[HSE] defect complex V_O + 2 H near the heterointerface of an amorphous La₂O₃ film on amorphous SiO₂, z = 1.8 Å into amorphous La₂O₃, with z = 0 at interface 1 (remark: one site in one model; the defect moves or rebonds away from this site; a lower structure may be missing; the passivant doesn't stay bonded at the defect; an unsure charge correction; its depth differs with its charge; not checked against measurements): ΔE_pass relative to H₂ molecules, EF at mid-gap of a-La₂O₃ (negative = exothermic) = -1.41 eV
[r²SCAN] an As vacancy with added H near the interface of Al2O3 on cation-terminated In0.5Ga0.5As(001), 7.9 Å into the In0.5Ga0.5As from interface 1, the upper cation-terminated (001) face of In0.5Ga0.5As against Al2O3 (remark: one site in one model; not checked against measurements): ΔE(passivation) with H₂ molecules as the source or sink of atoms, for εF at midgap in In₀.₅Ga₀.₅As (negative values exothermic) = -0.15 eV
[HSE] an O vacancy with added 2 H near the interface of monoclinic HfO2(001) on amorphous SiO2, 2.0 Å into the amorphous SiO2 from interface 1 (remark: one site in one model; not checked against measurements): passivation reaction energy (negative if exothermic) exchanging atoms with H2 molecules (Fermi level at mid-gap of monoclinic HfO2) = -0.24 eV
[HSE06+D3(BJ)] O vacancy with 2 H atoms added near the interface between amorphous Al₂O₃ and monolayer MoS₂, z = 1.5 Å into amorphous Al₂O₃, with z = 0 at interface 1 (remark: one site in one model; includes a wider rearrangement of the stack; a lower structure may be missing; the passivant doesn't stay bonded at the defect; an unsure charge correction; not checked against measurements): passivation reaction energy (exothermic negative), exchanging atoms with H₂ gas molecules, Fermi level at mid-gap of monolayer MoS₂ = -1.41 eV
[HISS] an N dangling bond (backed by two Si) with added H near the interface of SiO2 on Si3N4 (model 2), 5.1 Å into the amorphous Si3N4 from interface 1 (remark: one site in one model; a lower structure may be missing; not checked against measurements): ΔE_pass relative to H₂ molecules, EF at mid-gap of a-Si₃N₄ (negative = exothermic) = -1.74 eV
[HISS] germanium on the gallium site with added hydrogen near the interface of a-HfO₂ on a-InGaZnO₄, z = 2.9 Å into amorphous InGaZnO₄, with z = 0 at interface 1 (remark: one site in one model; not checked against measurements): ΔE_pass relative to H₂ molecules, EF at mid-gap of a-InGaZnO₄ (negative = exothermic) = -1.91 eV
[HSE] complex of hydrogen with silicon-site nitrogen close to where Si₄O₅N₂ meets (001)-oriented Si, 3.9 Å deep in Si, measured from interface 1 (remark: one site in one model; not checked against measurements): ΔE_rxn for passivation (ref. molecular H₂, EF at Si midgap, neg. = exothermic) = -0.92 eV
[HSE] near-interfacial C DB (three back bonds to Si) with added H in model 3 of a stack of SiO₂ on {0001}-oriented 4H-SiC, d = 0.9 Å into 4H-SiC, interface 2: SiO₂/C-face 4H-SiC(000-1) (remark: one site in one model; a lower structure may be missing; this method missed its lab check): ΔE_pass (molecular H₂ reference, EF at 4H-SiC midgap, negative if exothermic) = -2.21 eV